First-principles data

Within HISS, missing O atom with S added, near the boundary of amorphous SiO2 on amorphous InGaZnO4 (model 2) (0.5 Å into the a-InGaZnO4 from interface 2) (remark: one site in one model; not checked against measurements) is found to have a dissociation energy for release of a free S atom, defect charge q = +1 in both initial and final states of 3.17 eV and a dissociation energy for release of a free S atom, defect charge q = 0 in both initial and final states of 4.40 eV.
Within HSE06, V_O–S complex near the a-Al2O3/a-InGaZn4O7 interface (0.1 Å into the a-Al2O3 from interface 1) (remark: one site in one model; a nearby site is lower; a lower state of another sort isn't counted; a lower structure may be missing; includes a wider rearrangement of the stack; not checked against measurements) is found to have a dissociation energy for release of a free S atom, EF = E_CBM of a-InGaZn4O7 of 4.22 eV.
Within HSE06, V_O–S complex near the a-Al2O3/a-In3GaZn2O8 interface (0.4 Å into the a-Al2O3 from interface 1) (remark: one site in one model; a lower structure may be missing; the passivant doesn't stay bonded at the defect; its depth differs with its charge; not checked against measurements) is found to have a dissociation energy for release of a free S atom, EF = E_VBM of a-In3GaZn2O8 of 3.80 eV and an energy released on binding a free S atom, with the Fermi level at mid-gap of amorphous In3GaZn2O8 of 1.54 eV.
V_O–S complex near the a-HfO2/a-In2O3 interface (0.6 Å into the a-In2O3 from interface 1) was studied in r2SCAN (remark: one site in one model; a lower structure may be missing; the passivant doesn't stay bonded at the defect; not checked against measurements), where its dissociation energy for release of a free S atom, EF = E_VBM of a-In2O3 equals 4.27 eV and its energy released on binding a free S atom, with the Fermi level at mid-gap of amorphous In2O3 equals 3.14 eV.
Within HSE06, a near-interface O vacancy with S incorporated in an amorphous Al2O3/bixbyite In2O3(001) stack (0.1 Å into the a-Al2O3 from interface 1) (remark: one site in one model; includes a wider rearrangement of the stack; not checked against measurements) is found to have a dissociation energy for release of a free S atom, defect charge q = +1 in both initial and final states of 1.57 eV and a dissociation energy for release of a free S atom, defect charge q = 0 in both initial and final states of 2.72 eV.
Within HISS, a Si dangling bond (backed by three Si, a model of the Pb1 centre) with added S near the interface of SiO2 on Si(001) (0.7 Å into the Si from interface 2) (remark: one site in one model; the site was built around H, so may be tight; a lower structure may be missing; the passivant also bonds to other atoms; not checked against measurements) is found to have a dissociation energy for release of a free S atom, defect charge q = +1 in both initial and final states of 3.44 eV, a dissociation energy for release of a free S atom, defect charge q = 0 in both initial and final states of 3.13 eV, a S detachment energy to a free atom (electron chemical potential at the Si valence band top, positive if bound) of 3.38 eV and a sulfur binding energy referenced to the free atom for a Fermi level in the middle of the silicon band gap (positive when bound) of 3.13 eV.
Within HSE06, V_O–S complex near the a-HfO2/a-In3GaZn2O8 interface (0.5 Å into the a-In3GaZn2O8 from interface 1) (remark: one site in one model; a lower structure may be missing; includes a wider rearrangement of the stack; not checked against measurements) is found to have a dissociation energy for release of a free S atom, EF = E_VBM of a-In3GaZn2O8 of 5.44 eV and an energy released on binding a free S atom, with the Fermi level at mid-gap of amorphous In3GaZn2O8 of 3.18 eV.
V_O–S complex near the a-Al2O3/a-InGa3Zn2O8 interface (0.3 Å into the a-InGa3Zn2O8 from interface 1) was studied in HISS (remark: one site in one model; includes a wider rearrangement of the stack; a lower structure may be missing; an unsure charge correction; not checked against measurements), where its dissociation energy for release of a free S atom, EF = E_VBM of a-InGa3Zn2O8 equals 6.50 eV and its energy released on binding a free S atom, with the Fermi level at mid-gap of amorphous InGa3Zn2O8 equals 2.69 eV.
V_O–S complex near the a-HfO2/a-InGaZn4O7 interface (0.2 Å into the a-HfO2 from interface 1) was studied in r2SCAN (remark: one site in one model; not checked against measurements), where its dissociation energy for release of a free S atom, defect charge q = 0 in both initial and final states equals 5.70 eV.
V_O–S complex near the a-Al2O3/a-InGaZnO4 interface (0.2 Å into the a-InGaZnO4 from interface 1) was studied in HSE06 (remark: one site in one model; not checked against measurements), where its dissociation energy for release of a free S atom, defect charge q = +1 in both initial and final states equals 2.67 eV and its dissociation energy for release of a free S atom, defect charge q = 0 in both initial and final states equals 3.19 eV.
Within r2SCAN, a Si dangling bond (backed by two Ge and one Si) with added S near the interface of HfO2/SiO2 on Si0.75Ge0.25(001) strained to Si (0.6 Å into the Si0.75Ge0.25 from interface 4, the lower (001) face of Si0.75Ge0.25 against SiO2) (remark: one site in one model; the site was built around H, so may be tight; a lower structure may be missing; the passivant also bonds to other atoms; not checked against measurements) is found to have a dissociation energy for release of a free S atom, defect charge q = -1 in both initial and final states of 3.95 eV, a sulfur binding energy referenced to the free atom (Fermi energy at the Si0.75Ge0.25 valence-band maximum, positive if favourable) of 3.67 eV, an energy released on binding a free S atom with the Fermi level in the middle of the Si0.75Ge0.25 band gap of 3.95 eV and a binding energy relative to an isolated S atom with the Fermi level at the conduction band minimum of Si0.75Ge0.25 (positive = bound) of 3.95 eV.
near-interfacial V_N (S added) in Si3N4/Si(001) (0.1 Å from interface 1 on the Si side) was studied in HSE06 (remark: one site in one model; not checked against measurements), where its dissociation energy for release of a free S atom, defect charge q = +1 in both initial and final states equals 6.19 eV, its dissociation energy for release of a free S atom, defect charge q = 0 in both initial and final states equals 5.28 eV, its dissociation energy for release of a free S atom, defect charge q = -1 in both initial and final states equals 4.75 eV, its S detachment energy to a free atom (electron chemical potential at the Si valence band top, positive if bound) equals 6.19 eV, its sulfur binding energy referenced to the free atom for a Fermi level in the middle of the silicon band gap (positive when bound) equals 5.98 eV and its S detachment energy to a free atom (electron chemical potential at the Si conduction band bottom, positive if bound) equals 5.09 eV.
Within HSE06, a Si dangling bond (backed by three N) with added S near the interface of SiO2 on Si3N4 (2.0 Å into the amorphous Si3N4 from interface 1) (remark: one site in one model; the site was built around H, so may be tight; a lower structure may be missing; the passivant also bonds to other atoms; not checked against measurements) is found to have a dissociation energy for release of a free S atom, defect charge q = +1 in both initial and final states of 3.58 eV and a dissociation energy for release of a free S atom, EF = E_VBM of a-Si3N4 of 3.58 eV.